Calculated properties

Formula, Case, Theory, Remark, Fermi level above the amorphous In2O3 VBM at which charge states +6 and +3 have equal formation energy [eV]
"O vacancy whose neighbors include 2 N in place of 2 O, near the interface of a-HfO2 on a-In2O3", "z = 2.0 Å into amorphous HfO2, with z = 0 at interface 1", HISS, one site in one model; the defect moves or rebonds away from this site; a nearby site is lower; a lower state of another sort isn't counted; includes a wider rearrangement of the stack; an unsure charge correction; the same calculation in HSE06 missed its lab check, 2.45